Within transition-state theory on optB88-vdW//r2SCAN+rVV10, tricarbonyl(trimethylenemethane)ruthenium adsorbed on a full inhibitor layer of trimethoxy(propyl)silane (bound by Si(nPr)(OMe)3 → SiC5H13O2* + CH2O* + ½ H2; 2.0 per nm²), less one molecule per cell, on bare Mo(110) (1.54 nm² cell, gas at 10 Pa) (remark: not checked against measurements; the adsorbed molecule has taken so much charge that it has all but reacted; with estimated vibrations) is found to have a log10 θ_mol,eq (fractional, non-reactive) at 250 °C of 0.0. Within transition-state theory on HSE06-D3(BJ)//r2SCAN+rVV10, aniline adsorbed on OH-terminated a-WO₃ (4.1 OH/nm²) as a model for tungsten native oxide (supercell area 1.46 nm², p_gas = 10 Pa) (remark: not checked against measurements; one patch of a glass that a learned potential made) is found to have a log10 θ_mol,eq (fractional, non-reactive) at 250 °C of -3.6. Within transition-state theory on rev-vdW-DF2//r2SCAN+rVV10, trimethoxy(propyl)silane adsorbed on clean W(110) (supercell area 1.13 nm², p_gas = 10 Pa) (remark: this method missed its lab check on desorption; the adsorbed molecule has a nearly broken bond) is found to have a log10 θ_mol,eq (fractional, non-reactive) at 250 °C of 0.0. Bis(ethylbenzene)molybdenum adsorbed on a full inhibitor layer of aniline (bound by aniline → C6H6N* + ½ H2; 4.5 per nm²) on bare TiN(100) (1.78 nm² cell, gas at 10 Pa) was studied in transition-state theory on r2SCAN+rVV10 (remark: not checked against measurements; a structure isn't fully relaxed; with estimated vibrations), where its log10 θ_mol,eq (fractional, non-reactive) at 250 °C equals -8.8. Within transition-state theory on HSE06-D3(BJ)//r2SCAN+rVV10, HfCl4 adsorbed on a full inhibitor layer of butylphosphonic acid (bound by BuPO3H2 + OH* → PC4H10O3* + H2O; 4.5 per nm²), less one molecule per cell, on hydroxylated monoclinic ZrO2(-111), with 4.5 bridging OH per nm² (1.33 nm² cell, gas at 10 Pa) (remark: not checked against measurements; a better pose may have been missed; the reference layer relaxed to a lower form; with estimated vibrations) is found to have a log10 θ_mol,eq (fractional, non-reactive) at 250 °C of -7.2. Tetrakis(dimethylamido)hafnium adsorbed on a full inhibitor layer of butyl(dimethylamino)dimethylsilane (bound by SiMe2(nBu)(NMe2) + H* → SiC6H15* + C2H7N; 2.1 per nm²), less one molecule per cell, on a-SiO₂ slab with 4.1 surface OH per nm² (supercell area 1.45 nm², p_gas = 10 Pa) was studied in transition-state theory on optB88-vdW//r2SCAN+rVV10 (remark: not checked against measurements; one patch of a glass that a learned potential made; the slab has a lower form; with estimated vibrations), where its log10 θ_mol,eq (fractional, non-reactive) at 250 °C equals -2.2. Bis(ethylcyclopentadienyl)ruthenium adsorbed on a full inhibitor layer of benzotriazole (bound by benzotriazole → C6H4N3* + ½ H2; 4.7 per nm²) on clean Cu(111) (supercell area 1.48 nm², p_gas = 10 Pa) was studied in transition-state theory on optB88-vdW//r2SCAN+rVV10 (remark: not checked against measurements; with estimated vibrations), where its log10 θ_mol,eq (fractional, non-reactive) at 250 °C equals -7.9. Within transition-state theory on rev-vdW-DF2//r2SCAN+rVV10, (cyclopentadienyl)tris(dimethylamido)hafnium adsorbed on a full inhibitor layer of acetylacetone (enol) (bound by Hacac + OH* → C5H7O2* + H2O; 3.3 per nm²) on a-HfO₂ slab with 6.7 surface OH per nm² (supercell area 1.19 nm², p_gas = 10 Pa) (remark: not checked against measurements; one patch of a glass that a learned potential made; with estimated vibrations) is found to have a log10 θ_mol,eq (fractional, non-reactive) at 250 °C of -10.2.